DFT results

compound; space group; case; method; remark; result
monoclinic Ba₂LaNbO₆; C2/m; biaxially strained by +1.5% in the (010) plane; DFT-r2SCAN; -; "largest La–ligand distance in the first coordination shell 2.431 angstrom; out-of-plane strain normal to (010) -1.285 %"
orthorhombic NaLaZr₂O₆; Pmm2; under 3 GPa pressure; DFT-PBE; -; "largest La–ligand distance in the first coordination shell 2.747 angstrom; volume change -2.274 %"
monoclinic LaLuF₆; P2/m; +0.8% [010] uniaxial strain; DFT-PBE; -; "largest La–ligand distance in the first coordination shell 2.474 angstrom; ⟨ε_⊥⟩ -0.165 %"
monoclinic Na₂LaYO₄; C2/m; -2% [100] uniaxial strain; DFT-r2SCAN; -; "largest La–ligand distance in the first coordination shell 2.438 angstrom; ⟨ε_⊥⟩ 0.262 %"
monoclinic LaCuS₂; P2₁/c; -1% [010] uniaxial strain; DFT-PBEsol; -; "largest La–ligand distance in the first coordination shell 3.472 angstrom; ⟨ε_⊥⟩ 0.358 %"
orthorhombic LaLuAl₂O₆; Imm2; biaxially strained by -1% in the (100) plane; DFT-PBEsol; -; "largest La–ligand distance in the first coordination shell 2.478 angstrom; out-of-plane strain normal to (100) 0.593 %"
LaP5; P21/m; -0.75% biaxial strain in the (001) plane; DFT-PBEsol; doubtful: this method may have relaxed the cell to another structure than the given one; "largest La–ligand distance in the first coordination shell 3.230 angstrom; out-of-plane strain normal to (001) 0.331 %"
FeB-type lanthanum monosilicide; -; under 1 GPa pressure; DFT-PBEsol; -; "largest La–ligand distance in the first coordination shell 3.247 angstrom; volume change -1.327 %"
orthorhombic LaGaO₃ (lanthanum gallate); Imma; -1.5% [001] uniaxial strain; DFT-PBE; -; "largest La–ligand distance in the first coordination shell 2.511 angstrom; ⟨ε_⊥⟩ 0.485 %"
La2PtSi6; Amm2; -0.8% biaxial strain in the (001) plane; DFT-PBEsol; -; "largest La–ligand distance in the first coordination shell 3.361 angstrom; out-of-plane strain normal to (001) 0.500 %"
La2Ru6InSi3; Pmm2; +3% uniaxial strain along [001]; DFT-PBEsol; doubtful; largest La–ligand distance in the first coordination shell 3.998 angstrom
LaBN2; P-1; -3% biaxial strain in the (010) plane; DFT-PBEsol; -; "largest La–ligand distance in the first coordination shell 3.010 angstrom; out-of-plane strain normal to (010) 2.884 %"
orthorhombic La₂YScO₆; Amm2; -; DFT-PBEsol; -; largest La–ligand distance in the first coordination shell 2.604 angstrom
LaTa3O9; C2/m; +0.8% uniaxial strain along [001]; DFT-PBEsol; -; "largest La–ligand distance in the first coordination shell 2.804 angstrom; ⟨ε_⊥⟩ -0.296 %"
La2Ag3Pd3Al4; Amm2; -0.8% biaxial strain in the (100) plane; DFT-PBE; -; "largest La–ligand distance in the first coordination shell 3.674 angstrom; out-of-plane strain normal to (100) 0.681 %"
LaMnO3; Pnma; -0.8% biaxial strain in the (001) plane; DFT-r2SCAN; -; "largest La–ligand distance in the first coordination shell 2.818 angstrom; out-of-plane strain normal to (001) 0.737 %"
monoclinic LaBi₃O₈; Cm; biaxially strained by +3% in the (100) plane; DFT-r2SCAN; -; "largest La–ligand distance in the first coordination shell 2.698 angstrom; out-of-plane strain normal to (100) -1.980 %"
orthorhombic LaCo₅; Cccm; -2.4% [010] uniaxial strain; DFT (LDA); -; "largest La–ligand distance in the first coordination shell 3.154 angstrom; ⟨ε_⊥⟩ 0.940 %"
orthorhombic LaAlO₃ (lanthanum aluminate); Imma; -1% [001] uniaxial strain; DFT-PBEsol; -; "largest La–ligand distance in the first coordination shell 2.863 angstrom; ⟨ε_⊥⟩ 0.227 %"
orthorhombic La₂NiO₄; Fmmm; -; DFT-PBE; -; largest La–ligand distance in the first coordination shell 2.800 angstrom
CeLaZn4; Imm2; -0.75% biaxial strain in the (001) plane; DFT-PBEsol; -; "largest La–ligand distance in the first coordination shell 3.874 angstrom; out-of-plane strain normal to (001) 1.163 %"
monoclinic LaYC₂I₂; Cm; biaxially strained by +1.2% in the (001) plane; PBE+D3(BJ); -; "largest La–ligand distance in the first coordination shell 2.851 angstrom; out-of-plane strain normal to (001) -0.776 %"
La2YLuO6; Pm; -3% uniaxial strain along [001]; DFT-PBE; -; "largest La–ligand distance in the first coordination shell 2.811 angstrom; ⟨ε_⊥⟩ 2.056 %"
orthorhombic LaTiSi₂; Pmn2₁; biaxially strained by +0.5% in the (001) plane; DFT-PBE; -; "largest La–ligand distance in the first coordination shell 3.202 angstrom; out-of-plane strain normal to (001) -0.322 %"